Calculated properties

RPBE on rescaled r2SCAN geometries predicts that Ar at a vacancy trap on the Ti sublattice of TiN (Fm3̄m) (Ar coordinated by 6 N and 12 Ti) (remark: not checked against measurements; the small cell strains the interstitial, raising its energy) has a binding energy of interstitial Ar to the vacancy (positive if they attract, without zero-point energy) of 5.84 eV and a binding energy of interstitial Ar to the vacancy (positive if they attract, with zero-point energy from r2SCAN) of 5.83 eV.